Calculated properties

Formula & Symmetry & Theory & Crystal density [g/cm^3] & Energy relative to the most stable decomposition products [meV atom⁻¹] & E$_{coh}$ [eV atom⁻¹] \\
\hline
KBeBr$_{2}$Cl & C2/m, monoclinic & r²SCAN+rVV10 & 2.92 & 18 & 3.48 \\